First-principles data

| Crystal | Space group | Case | Method | Remark | Result |
|---|---|---|---|---|---|
| Si adatom on Ru/Si-terminated Pnma Ru2Si(100) | - | bulk-terminated, minimum-surface-energy termination | DFT-PBEsol | not checked against measurements; this ideal face wouldn't be stable in equilibrium | effective formation energy for the stoichiometric composition of the bulk at 300 °C, relative to that bulk -0.44 eV |
| bare RuAl (110) substrate | - | F atom (bonded to B, and to Ru of the surface; one of 2 alike) of intact adsorbed BF3, 1.00 nm⁻² coverage | RPBE ΔSCF on r²SCAN+rVV10 geometries | its lab check passed, but had no case like this | EB(F 1s) (EF = 0, calibrated to one experimental line) 685.71 eV |
| clean (110) facet of rutile-structured SnO2 | - | reaction Sn* + TiF4(g) → [1 Ti in Sn's place]* + SnF4(g) at a top Sn atom (originally bonded to 5 O), 1.29 nm^2 surface supercell | rev-vdW-DF2//r²SCAN+rVV10 | not checked against measurements; sensitive to the slab's thickness | reaction energy for the conversion step 1.65 eV |
| methylated amorphous SiO2 (a model of SiOCH), with 2.8 Si-CH3 and 1.4 OH per nm² | - | bis(ethylcyclopentadienyl)ruthenium adsorbed on a full inhibitor layer of 1,3-dimethylimidazol-2-ylidene (bound by IMe + H* → C5H9N2*; 0.7 per nm²), 1.45 nm² cell, gas at 10 Pa | transition-state theory on optB88-vdW//r²SCAN+rVV10 | not checked against measurements; one patch of a glass that a learned potential made; the slab may have a lower form; with estimated vibrations | log10 of the fractional coverage of physisorbed or chemisorbed intact molecules in equilibrium with the gas at 250 °C, not counting reactions -4.1 |
| aqueous [AuCl2(H2O)2]⁺ | - | square planar, singlet | B3LYP-D4/C-PCM with no outer waters | - | length of the O–H bond to the most positive H atom 0.978 angstrom; zero point energy EZP 140.3 kJ/mol; coordination number of Au 4 |
| w-AlN | - | N-on-Al antisite, spin magnetic moments of 1 and 0 μB in charge states +1 and 0, respectively | HISS | - | offset ΔQ of the potential energy curve minima for charge states +1 and 0 1.80 amu^½ Å; maximum atomic displacement between charge states +1 and 0 0.40 angstrom |
| SiCl3(a) → SiCl2(a) + Cl(a) on the Cu(111) facet | - | - | harmonic transition-state theory on r²SCAN+rVV10//rev-vdW-DF2 | the same calculation in rev-vdW-DF2 missed its lab check on barriers | lg(k_fwd/s⁻¹) at 200 °C 10.9; lg(k_fwd/s⁻¹) at 300 °C 11.3; lg(k_fwd/s⁻¹) at 400 °C 11.5; common logarithm of the rate constant of the back reaction in s⁻¹ per site, at 300 °C and unit coverages 9.1 |
| reaction Ti(NH3)(g) → Ti(g) + NH3(g) | - | - | ωB97M-V//ωB97X-D3(BJ) | not checked against measurements; a ground state's spin is unsure | bond dissociation energy D_0 0.62 eV |
| aqueous cleavage of the Si-N bond of Si(OSi(OH)3)(OH)2-NHSiH3 (a cluster model of nitride with silica on it) by acid hydrolysis with H3O⁺ | - | 3 additional explicit H₂O, etchant at 1 mol L⁻¹, associative reaction path | ωB97M-V/C-PCM//B3LYP-D4 | this method missed its lab check; ωB97M-V's Si-N barriers are far below those from measured etch rates | Gibbs free energy barrier at 25 °C (largest rise from the reactants or any preceding minimum) 35.1 kJ/mol; log10(k_Eyring/s⁻¹) per bond at 25 °C with 1 mol/L etchant 6.6 |
| InGaZnO4 | P2/m | Au on Ga's site, Ga and Zn ordered in rows, charge +1, spin 1/2, about Cs symmetry, nucleus: Zn with 4 O at 1.95 to 2.00 Å, 2.0 Å from the atom with the most spin, mean of 2 alike | r²SCAN on HSE06 geometries | the isotropic part lacks core polarization | isotropic part of the zinc-67 hyperfine coupling -12.2 MHz; axial component (A∥ − A_iso)/2 of the ⁶⁷Zn hyperfine tensor 2.57 MHz |
| Si–Si backbond rupture by OH⁻ in an aqueous medium at a Si(100) site modeled as SiHF-Si on an edge of a Si10 cage with H termination | - | 3 additional explicit H₂O, etchant at 1 mol L⁻¹, associative reaction path | r²SCAN-D4/SMD//B3LYP-D4 | this method missed its lab check; the change with temperature is unreliable; rough, as its top isn't a saddle | log10(k_Eyring/s⁻¹) per bond at 80 °C with 1 mol/L etchant 5.5 |
| TaI5 on the Al-terminated (110) surface of Al3Ta | - | - | detailed balance with unit sticking on r²SCAN+rVV10//rev-vdW-DF2 | the same calculation in rev-vdW-DF2 missed its lab check on binding energies; some starts fell apart, so it may be short-lived | log10 of the rate constant for desorption in s⁻¹ at 200 °C -12.2; log10 of the rate constant for desorption in s⁻¹ at 300 °C -7.0; log10 of the rate constant for desorption in s⁻¹ at 400 °C -3.4 |
| water-solvated [WO2(C2HO4)(C2H2O4)(OH)(H2O)] complex | - | distorted octahedral, singlet, ligand bound by 2 carboxyl O, protonated at carboxyl O ×3; ligand, in any protonation state: oxalate | ωB97M-V/SMD//B3LYP-D4 with no outer waters | - | intrinsic atomic orbital (IAO) charge of the W atom 2.07 e; IAO charge on the C2H2O4 ligand 0.03 e; IAO charge on the C2HO4 ligand -0.56 e; IAO-derived charge of the aquo ligand 0.13 e; ⟨q_IAO(O_oxo)⟩ -0.66 e; IAO partial charge of the OH ligand -0.35 e |
| AlHCl + Cl channel of gas-phase AlHCl2 dissociation | - | - | ωB97M-V//ωB97X-D3(BJ) | not checked against measurements | bond dissociation energy D_0 5.12 eV |
| monoclinic HfO2 | P2_1/c, monoclinic | Co on the Hf site, charge -1, spin 2, about C1 symmetry, nucleus: Co with 5 O at 1.92 to 2.26 Å, part of the defect and with the most spin | DFT-HSE06 | - | spin-up minus spin-down electron count in the atom's Voronoi cell 3.199 electrons; net s-electron spin within the atom's projector augmented-wave sphere 0.001 electrons; local p-channel spin population (PAW-sphere projection) 0.018 electrons; d-orbital spin population in the atom's PAW sphere 3.147 electrons |
| CH2CHC(a) → CHCHC(a) + H(a) on the Ru(10-11) facet | - | - | r²SCAN+rVV10//rev-vdW-DF2 | the same calculation in rev-vdW-DF2 missed its lab check | activation energy from the adsorbed reactant 0.34 eV |